* gold zinc tin telluride (Au$_2$ZnSnTe$_4$) [I-42m, No. 121]: DFT (PBEsol) electronic density of states near the Fermi level (within about 0.2 eV) 0.201 states/eV per atom
* ordered Zr$_{0.5}$Ti$_{0.5}$Se$_2$ [P2/m, No. 10], biaxially strained by +1% in the (100) plane: PBE+D3(BJ) (remark: doubtful) electronic density of states near the Fermi level (within about 0.2 eV) 0.200 states/eV per atom
* Pb$_2$SbVO$_6$ [Pmm2, No. 25]: DFT (PBE) electronic density of states near the Fermi level (within about 0.2 eV) 0.290 states/eV per atom, spin polarization near E$_F$ 70.24 %, maximum spin magnetic moment on a single atom 0.492 μB
* calcium titanium tantalum oxide (Ca$_2$TiTaO$_6$) [P4/mmm, No. 123], external pressure of 12 GPa: DFT (PBEsol) electronic density of states near the Fermi level (within about 0.2 eV) 0.181 states/eV per atom